First-principles data

Q: What does r2SCAN give for an O atom (bonded to 2 In, 1 Ga and 1 Zn; 3.55 Å from the defect) at interstitial H (charge -1; as a hydroxyl; nearest metals Ga at 2.4 Å, Zn at 2.6 Å, Ga at 2.6 Å, In at 2.7 Å and In at 2.9 Å) in a-InGaZnO<sub>4</sub> (cooling rate 3 K/ps) (remark: not checked against measurements; a learned potential made the glass; metals trap two of the electrons, and in HSE06 such forms are almost never as stable as charge +1; includes a lasting rearrangement of the glass; without the cell's charged background, about 0.2 eV higher per unit of positive charge; with the core hole its sign may differ)?
A: The initial-state O 1s core-level binding energy shift relative to the O average in the defect-free film is -0.29 eV and the initial-state chemical shift of the O 1s XPS binding energy from the same atom's defect-free value is -0.21 eV.